{"formula": "the reaction cyclo[CCHCHCHCH]* + O* → cyclo[CCCHCHCH]* + OH* on Mo(111)", "xc": "optB88-vdW//rev-vdW-DF2", "remark": "not checked against measurements", "surface reaction energy ΔE, each adsorbate in its own cell [eV]": -0.01}
{"formula": "bare Ru(0001)", "case": "reaction Ru(C6H6)(chd) → C12H13Ru* + H* (by C-H scission; Ru(C6H6)(chd) = (benzene)(1,3-cyclohexadiene)ruthenium) at a full inhibitor layer of bis(dimethylamino)dimethylsilane (bound by SiMe2(NMe2)2 → SiC6H17N2* + ½ H2; 1.9 per nm²), 1.57 nm² cell", "xc": "rev-vdW-DF2//r2SCAN+rVV10", "remark": "not checked against measurements; the inhibitors move aside, over an unknown barrier", "reaction energy from the separated reactants to the adsorbed products [eV]": -0.35}